Simulation summary

r²SCAN predicts that the (001) surface of Ti2Rh (I4/mmm) (4.8 Å film) has a mean distance to the nearest neighbour of 2.577 Å, a distance between the film's outermost nuclei of 2.822 Å and a shortest distance between two atoms of 2.577 Å.

PBEsol gives TaNbN₂ (100) (Imm2) (8.7-Å-thick slab) a mean distance to the nearest neighbour of 2.107 Å, a distance between the film's outermost nuclei of 7.083 Å and a shortest distance between two atoms of 1.976 Å.

r²SCAN gives Ta₂Au (100) (Fmmm) (9.1-Å-thick slab) a mean distance to the nearest neighbour of 2.785 Å, a distance between the film's outermost nuclei of 7.467 Å and a shortest distance between two atoms of 2.746 Å.

HSE06 predicts that the (11-20) surface of MgCu2Se2 (R-3m) (15.7 Å film) has a mean distance to the nearest neighbour of 2.484 Å, a distance between the film's outermost nuclei of 14.32 Å and a shortest distance between two atoms of 2.402 Å.

r²SCAN predicts that Ba₃Ga₄Si₂ (110) (C2/m) (4.0-Å-thick slab) has a mean distance to the nearest neighbour of 2.660 Å, a distance between the film's outermost nuclei of 3.014 Å and a shortest distance between two atoms of 2.306 Å.

r²SCAN predicts that Pt₅Cu (110) (P4/mmm) (3.9-Å-thick slab) has a mean distance to the nearest neighbour of 2.655 Å, a distance between the film's outermost nuclei of 1.931 Å and a shortest distance between two atoms of 2.598 Å.

r²SCAN predicts that the (101) surface of Ti4Pt5Zn (P4/mmm) (11.1 Å film) has a mean distance to the nearest neighbour of 2.636 Å, a distance between the film's outermost nuclei of 10.41 Å and a shortest distance between two atoms of 2.481 Å.

r²SCAN gives the (101) surface of Nb2Ru3Al (P4/mmm) (11.7 Å film) a mean distance to the nearest neighbour of 2.567 Å, a distance between the film's outermost nuclei of 10.80 Å and a shortest distance between two atoms of 2.420 Å.

HSE06 predicts that the (11-20) surface of KScSe2 (P-3m1) (13.7 Å film) has a mean distance to the nearest neighbour of 2.785 Å, a distance between the film's outermost nuclei of 12.76 Å and a shortest distance between two atoms of 2.550 Å.

HSE06 predicts that the (001) surface of Pb2RuBiO6 (P21/c) (4.2 Å film) (remark: not the ground state) has a mean distance to the nearest neighbour of 2.005 Å, a distance between the film's outermost nuclei of 3.510 Å and a shortest distance between two atoms of 1.720 Å.

PBEsol predicts that a (100) thin film of BaIn₃Bi (~7 Å thick, outermost In replaced by Pb) has a mean distance to the nearest neighbour of 3.143 Å, a height between the outermost atoms of 5.399 Å and a distance from a replaced site to the nearest atom of the rest of the film of 3.025 Å.

r²SCAN predicts that the (10-11) surface of Sn4SbP2 (R-3m) (10.5 Å film) has a mean distance to the nearest neighbour of 2.722 Å, a distance between the film's outermost nuclei of 9.569 Å and a shortest distance between two atoms of 2.558 Å.

PBEsol gives a (110) thin film of TaAu₂Cu (~8 Å thick, outermost Au replaced by Ag) a mean distance to the nearest neighbour of 2.649 Å, a height between the outermost atoms of 6.231 Å and a distance from a replaced site to the nearest atom of the rest of the film of 2.652 Å.

r²SCAN predicts that the (001) surface of Au2CuSn4 (C2/m) (5.9 Å film) has a mean distance to the nearest neighbour of 2.684 Å, a distance between the film's outermost nuclei of 3.191 Å and a shortest distance between two atoms of 2.659 Å.

r²SCAN predicts that LaGa₃ (001) (C2/m) (6.9-Å-thick slab) has a mean distance to the nearest neighbour of 2.767 Å, a distance between the film's outermost nuclei of 5.767 Å and a shortest distance between two atoms of 2.588 Å.

r²SCAN predicts that chromous bromide (001) (P4₂/mnm) (5.6-Å-thick slab) has a mean distance to the nearest neighbour of 2.550 Å, a distance between the film's outermost nuclei of 3.759 Å and a shortest distance between two atoms of 2.508 Å.

r²SCAN gives MnPd₄ (110) (I4/m) (4.3-Å-thick slab) (remark: not the ground state) a mean distance to the nearest neighbour of 2.651 Å, a distance between the film's outermost nuclei of 3.116 Å and a shortest distance between two atoms of 2.649 Å.

PBEsol gives BaAl₂Ge₂ (100) (I4/mmm) (4.3-Å-thick slab) a mean distance to the nearest neighbour of 2.692 Å, a distance between the film's outermost nuclei of 2.205 Å and a shortest distance between two atoms of 2.539 Å.

r²SCAN predicts that PtAg₃Zn₄ (110) (P4/mmm) (6.1-Å-thick slab) has a mean distance to the nearest neighbour of 2.648 Å, a distance between the film's outermost nuclei of 4.656 Å and a shortest distance between two atoms of 2.537 Å.

HSE06 predicts that Sr₂CN₂F₂ (112̄0) (P3̄m1) (4.0-Å-thick slab) has a mean distance to the nearest neighbour of 1.879 Å, a distance between the film's outermost nuclei of 2.128 Å and a shortest distance between two atoms of 1.224 Å.

r²SCAN gives Nb₃Au₂ (110) (I4/mmm) (4.8-Å-thick slab) a mean distance to the nearest neighbour of 2.689 Å, a distance between the film's outermost nuclei of 2.625 Å and a shortest distance between two atoms of 2.604 Å.

r²SCAN predicts that IrInO₄ (110) (I4₁md) (7.0-Å-thick slab) has a mean distance to the nearest neighbour of 1.946 Å, a distance between the film's outermost nuclei of 6.699 Å and a shortest distance between two atoms of 1.863 Å.

HSE06 gives calcium metastannate (101̄1) (R3̄) (18.2-Å-thick slab) a mean distance to the nearest neighbour of 2.076 Å, a distance between the film's outermost nuclei of 17.59 Å and a shortest distance between two atoms of 1.924 Å.

HSE06 predicts that the (100) surface of InGa4Sb5 (I-4) (19.6 Å film) has a mean distance to the nearest neighbour of 2.692 Å, a distance between the film's outermost nuclei of 18.69 Å and a shortest distance between two atoms of 2.627 Å.

r²SCAN gives Pt₃Ni (110) (Pmmm) (4.4-Å-thick slab) a mean distance to the nearest neighbour of 2.612 Å, a distance between the film's outermost nuclei of 2.328 Å and a shortest distance between two atoms of 2.583 Å.

HSE06 predicts that the (100) surface of Be2Zn3SSe4 (I-4m2) (5.7 Å film) has a mean distance to the nearest neighbour of 2.275 Å, a distance between the film's outermost nuclei of 4.292 Å and a shortest distance between two atoms of 2.052 Å.

PBEsol gives a (100) film of Ca2AgIn (about 10 Å thick ({110} on the underlying cubic axes), with Sr for the outermost Ca) a mean distance to the nearest neighbour of 3.126 Å, a height between the outermost atoms of 8.780 Å and a distance from a replaced site to the nearest atom of the rest of the film of 3.284 Å.

r²SCAN predicts that Mg₂Pd₂In₃ (110) (C2/m) (7.8-Å-thick slab) has a mean distance to the nearest neighbour of 2.684 Å, a distance between the film's outermost nuclei of 6.263 Å and a shortest distance between two atoms of 2.595 Å.

PBEsol predicts that B1 americium monophosphide (001) (11.3-Å-thick slab) has a mean distance to the nearest neighbour of 2.789 Å, a distance between the film's outermost nuclei of 8.392 Å and a shortest distance between two atoms of 2.785 Å.

r²SCAN gives CrRh₂ (0001) (P6₃/mmc) (6.4-Å-thick slab) a mean distance to the nearest neighbour of 2.491 Å, a distance between the film's outermost nuclei of 3.926 Å and a shortest distance between two atoms of 2.491 Å.

r²SCAN gives the (110) surface of La3Ni3Ge2 (Cmcm) (7.8 Å film) a mean distance to the nearest neighbour of 2.584 Å, a distance between the film's outermost nuclei of 5.962 Å and a shortest distance between two atoms of 2.391 Å.

PBEsol predicts that SnTe₃ (001) (P4/nmm) (12.9-Å-thick slab) has a mean distance to the nearest neighbour of 3.080 Å, a distance between the film's outermost nuclei of 9.583 Å and a shortest distance between two atoms of 3.060 Å.